Calculated properties

Sn3Sb4 (I-43d), external pressure of 3 GPa; LDA; density of states within about 0.4 eV of the Fermi level: 0.576 states/eV per atom